r²SCAN predicts that an O atom (bonded to 3 Ga; 3.02 Å from the defect) at an O vacancy (charge 0; the missing O was bonded to 1 Ga and 2 Zn; nearest metals Ga at 1.5 Å, Zn at 1.7 Å, Zn at 1.9 Å, Ga at 2.7 Å and Ga at 2.7 Å) in a-InGaZnO$_4$ model prepared by cooling at 270 K/ps (remark: such values missed their lab check; a learned potential made the glass; includes a lasting rearrangement of the glass) has a ¹⁷O quadrupole coupling constant (C_Q) of -3.57 MHz and a quadrupolar asymmetry parameter η$_Q$ of 0.75.
HSE06 on r2SCAN geometries gives an O atom (bonded to 2 In and 1 Zn; 3.66 Å from the defect) at an O vacancy (charge +2; the missing O was bonded to 1 In, 1 Ga and 2 Zn; nearest metals Zn at 2.0 Å, Ga at 2.1 Å, In at 2.3 Å, Zn at 2.8 Å and Zn at 3.0 Å) in amorphous In-Ga-Zn oxide (In:Ga:Zn = 5:1:6) (remark: such values missed their lab check; a learned potential made the glass) a ¹⁷O quadrupole coupling constant (C_Q) of 5.42 MHz.
LAK on r2SCAN geometries gives an O atom (bonded to 2 In, 1 Ga and 1 Zn; 3.50 Å from the defect) at an O vacancy (charge 0; the missing O was bonded to 2 In and 1 Ga; nearest metals In at 1.7 Å, In at 1.9 Å, Ga at 2.3 Å, In at 3.3 Å and In at 3.7 Å) in In-Ga-Zn oxide (amorphous, 3:1:2 metal atomic ratio) (remark: such values missed their lab check; a learned potential made the glass; it may ionize in a larger cell) a ¹⁷O quadrupole coupling constant (C_Q) of 1.27 MHz.
r²SCAN predicts that an O atom (bonded to 1 In and 3 Zn at 1.91 to 2.16 Å) (the highest in coupling of 3 such) in indium zinc oxide (amorphous, 1 In per 3 Zn) (defect-free, melt-quenched sample 4) (remark: such values missed their lab check; a learned potential made the glass) has a ¹⁷O quadrupole coupling constant (C_Q) of 2.89 MHz and a quadrupolar asymmetry parameter η$_Q$ of 0.52.
HSE06 on r2SCAN geometries predicts that an O atom (bonded to 2 In and 1 Ga; 3.44 Å from the defect) at an O vacancy (charge 0; the missing O was bonded to 2 In and 2 Zn; nearest metals In at 1.7 Å, Zn at 2.1 Å, In at 2.2 Å, Zn at 2.6 Å and Ga at 3.2 Å) in In-Ga-Zn oxide (amorphous, 3:1:1 metal atomic ratio) (remark: such values missed their lab check; a learned potential made the glass) has a ¹⁷O quadrupole coupling constant (C_Q) of 3.96 MHz.
LAK on r2SCAN geometries predicts that an O atom (bonded to 4 In; 3.66 Å from the defect) at interstitial H (charge -1; as a hydroxyl; nearest metals In at 2.6 Å, Ga at 2.6 Å, Ga at 2.8 Å, In at 2.8 Å and In at 3.1 Å) in amorphous In-Ga-Zn oxide (In:Ga:Zn = 10:1:1) (remark: such values missed their lab check; a learned potential made the glass; it may ionize in a larger cell; metals trap two of the electrons, and in HSE06 such forms are almost never as stable as charge +1; includes a lasting rearrangement of the glass) has a ¹⁷O quadrupole coupling constant (C_Q) of 2.18 MHz.
r2SCAN with semicore states gives an O atom (bonded to 1 In, 1 Ga and 2 Zn at 1.91 to 2.43 Å) in In-Ga-Zn oxide (amorphous, 1:1:2 metal atomic ratio) (defect-free, melt-quenched sample 3) (remark: such values missed their lab check; a learned potential made the glass) a ¹⁷O quadrupole coupling constant (C_Q) of 3.58 MHz.
r²SCAN predicts that an O atom (bonded to 3 In; to 3 In and 1 Ga without the defect; 3.99 Å from the defect) at an O vacancy holding one H (charge +1; as H on metal; the missing O was bonded to 3 In and 1 Ga; nearest metals In at 1.9 Å, In at 2.5 Å, In at 2.6 Å, Ga at 2.7 Å and Zn at 3.0 Å) in In-Ga-Zn oxide (amorphous, 1:2:1 metal atomic ratio) (remark: such values missed their lab check; a learned potential made the glass; includes a lasting rearrangement of the glass) has a ¹⁷O quadrupole coupling constant (C_Q) of 4.24 MHz and a quadrupolar asymmetry parameter η$_Q$ of 0.31.
r²SCAN predicts that an O atom (bonded to 3 Ga; 1.81 Å from the defect) at interstitial H (charge +1; as a hydroxyl; nearest metals Ga at 2.4 Å, Zn at 2.5 Å, Ga at 2.7 Å, Ga at 2.8 Å and Zn at 2.8 Å) in gallium zinc oxide (amorphous, 2 Ga per 1 Zn) (remark: such values missed their lab check; a learned potential made the glass) has a ¹⁷O quadrupole coupling constant (C_Q) of 3.95 MHz and a quadrupolar asymmetry parameter η$_Q$ of 0.66.
HSE06 on r2SCAN geometries predicts that an O atom (of a hydroxyl; neighbours Ga at 1.85 Å (which has 4 O), Zn at 1.97 Å (4 O); H at 1.010 Å; 1.01 Å from the defect) at interstitial H (charge -1; as a hydroxyl; nearest metals Zn at 2.4 Å, Ga at 2.4 Å, Zn at 2.4 Å, Zn at 2.7 Å and Zn at 2.7 Å) in gallium zinc oxide (amorphous, 1 Ga per 2 Zn) (remark: such values missed their lab check; a learned potential made the glass; metals trap two of the electrons, and in HSE06 such forms are almost never as stable as charge +1) has a ¹⁷O quadrupole coupling constant (C_Q) of 5.43 MHz and a quadrupolar asymmetry parameter η$_Q$ of 0.63.
HSE06 on r2SCAN geometries predicts that an O atom (bonded to 2 Ga and 1 Zn; 2.73 Å from the defect) at an O vacancy holding two H (charge 0; as two H on metals; the missing O was bonded to 2 Ga and 1 Zn; nearest metals Zn at 1.9 Å, Ga at 1.9 Å, Ga at 2.1 Å, Ga at 3.0 Å and Ga at 3.1 Å) in In-Ga-Zn oxide (amorphous, 1:1:4 metal atomic ratio) (remark: such values missed their lab check; a learned potential made the glass; includes a lasting rearrangement of the glass) has a ¹⁷O quadrupole coupling constant (C_Q) of 5.69 MHz.
HSE06 on r2SCAN geometries predicts that an O atom (bonded to 2 In and 1 Zn; 3.96 Å from the defect) at interstitial H (charge +1; as a hydroxyl; nearest metals In at 2.5 Å, In at 2.6 Å, In at 2.7 Å, In at 2.9 Å and In at 3.0 Å) in indium zinc oxide (amorphous, 5 In per 1 Zn) (remark: such values missed their lab check; a learned potential made the glass; the sign means little, as η is near 1) has a ¹⁷O quadrupole coupling constant (C_Q) of 4.46 MHz.
HSE06 on r2SCAN geometries predicts that an O atom (neighbours Ga at 1.82 Å (which has 5 O), Ga at 1.83 Å (5 O), Zn at 1.97 Å (4 O); 2.44 Å from the defect) at an O vacancy holding two H (charge 0; as two H on metals; the missing O was bonded to 2 Ga and 2 Zn; nearest metals Zn at 1.8 Å, Ga at 2.0 Å, Ga at 2.1 Å, Zn at 2.3 Å and Ga at 3.3 Å) in gallium zinc oxide (amorphous, 5 Ga per 1 Zn) (remark: such values missed their lab check; a learned potential made the glass) has a ¹⁷O quadrupole coupling constant (C_Q) of 5.36 MHz and a quadrupolar asymmetry parameter η$_Q$ of 0.39.
LAK on r2SCAN geometries gives an O atom (of a hydroxyl; neighbours In at 2.20 Å (which has 4 O), In at 2.50 Å (6 O), In at 2.52 Å (6 O); H at 0.993 Å; 0.99 Å from the defect) at interstitial H (charge -1; as a hydroxyl; nearest metals In at 2.3 Å, In at 2.6 Å, In at 2.7 Å, In at 2.8 Å and In at 3.0 Å) in In$_2$O$_3$ in the amorphous phase (remark: such values missed their lab check; a learned potential made the glass; it may ionize in a larger cell; metals trap two of the electrons, and in HSE06 such forms are almost never as stable as charge +1; includes a lasting rearrangement of the glass; the sign means little, as η is near 1) a ¹⁷O quadrupole coupling constant (C_Q) of 4.48 MHz and a quadrupolar asymmetry parameter η$_Q$ of 0.95.
LAK on r2SCAN geometries predicts that an O atom (bonded to 1 In and 2 Ga at 1.84 to 2.11 Å) in indium gallium oxide (amorphous, 1 In per 1 Ga) (defect-free, melt-quenched sample 4) (remark: such values missed their lab check; a learned potential made the glass) has a ¹⁷O quadrupole coupling constant (C_Q) of 6.37 MHz.
r²SCAN gives an O atom (bonded to 2 In and 1 Ga; 2.44 Å from the defect) at an O vacancy (charge 0; the missing O was bonded to 3 In and 1 Ga; nearest metals Ga at 1.5 Å, In at 1.8 Å, In at 2.3 Å, In at 2.8 Å and In at 3.8 Å) in In-Ga-Zn oxide (amorphous, 4:1:1 metal atomic ratio) (remark: such values missed their lab check; a learned potential made the glass) a ¹⁷O quadrupole coupling constant (C_Q) of 5.19 MHz and a quadrupolar asymmetry parameter η$_Q$ of 0.47.